First-principles data

1. InBAl4P2Sb4 in Pmm2, orthorhombic, 2 + 2 superlattice: DFT (r2SCAN) mean nearest-neighbour (NN) distance of boron for a coordination number of 4 2.331 Å